DFT results

Crystal & Space group & Functional & Result \\
\hline
LaPd$_{5}$Si$_{2}$ & Immm & DFT-r2SCAN & N_5d(E$_{F}$) of La in states/(eV·La atom) 0.47; N_4f(E$_{F}$) of La in states/(eV·La atom) 0.060; N_4d(E$_{F}$) of Pd in states/(eV·Pd atom) 0.23; N_3p(E$_{F}$) of Si in states/(eV·Si atom) 0.38 \\
Sr$_{2}$Pt$_{3}$GeSi$_{4}$ & P-4m2 & DFT-r2SCAN & N_4d(E$_{F}$) of Sr in states/(eV·Sr atom) 0.37; N_5d(E$_{F}$) of Pt in states/(eV·Pt atom) 0.20; N_4s(E$_{F}$) of Ge in states/(eV·Ge atom) 0.11; N_4p(E$_{F}$) of Ge in states/(eV·Ge atom) 0.20; N_3p(E$_{F}$) of Si in states/(eV·Si atom) 0.38 \\
Y$_{4}$Ni$_{3}$Si & Pmm2 & DFT-r2SCAN & N_4d(E$_{F}$) of Y in states/(eV·Y atom) 0.72; N_3d(E$_{F}$) of Ni in states/(eV·Ni atom) 0.35; N_3p(E$_{F}$) of Si in states/(eV·Si atom) 0.45 \\
Rb$_{2}$U$_{2}$NpS$_{6}$ & C2/m & r2SCAN+rVV10 & N_6d(E$_{F}$) of U in states/(eV·U atom) 0.057; N_5f(E$_{F}$) of U in states/(eV·U atom) 0.59; N_6d(E$_{F}$) of Np in states/(eV·Np atom) 0.069; N_5f(E$_{F}$) of Np in states/(eV·Np atom) 0.041; N_3p(E$_{F}$) of S in states/(eV·S atom) 0.019 \\
Ba$_{4}$YSn$_{3}$O$_{12}$ & Im-3m & DFT-r2SCAN & N_5d(E$_{F}$) of Ba in states/(eV·Ba atom) 0.031; N_4d(E$_{F}$) of Y in states/(eV·Y atom) 0.007; N_5s(E$_{F}$) of Sn in states/(eV·Sn atom) 0.00; N_5p(E$_{F}$) of Sn in states/(eV·Sn atom) 0.005; N_2p(E$_{F}$) of O in states/(eV·O atom) 0.60 \\
TmRhAl & Pnma & DFT-r2SCAN & N_5d(E$_{F}$) of Tm in states/(eV·Tm atom) 0.55; N_4d(E$_{F}$) of Rh in states/(eV·Rh atom) 0.33; N_3p(E$_{F}$) of Al in states/(eV·Al atom) 0.43 \\
SrPdCuP$_{2}$ & I-4m2 & DFT-r2SCAN & N_4d(E$_{F}$) of Sr in states/(eV·Sr atom) 0.14; N_4d(E$_{F}$) of Pd in states/(eV·Pd atom) 0.24; N_3d(E$_{F}$) of Cu in states/(eV·Cu atom) 0.10; N_3p(E$_{F}$) of P in states/(eV·P atom) 0.27 \\
Sc$_{3}$TiNi$_{4}$ & P4/mmm & DFT-r2SCAN & N_3d(E$_{F}$) of Sc in states/(eV·Sc atom) 0.53; N_3d(E$_{F}$) of Ti in states/(eV·Ti atom) 0.77; N_3d(E$_{F}$) of Ni in states/(eV·Ni atom) 0.41 \\